Calculated properties

Task: estimate the PBE result for a (100)-oriented surface of tetragonal Zr2Au intermetallic [I4/mmm] (9.9 Å film).
Answer: mean nearest-neighbor separation 2.922 Å, z_max − z_min of the slab's atomic positions 8.195 Å and min. internuclear distance 2.895 Å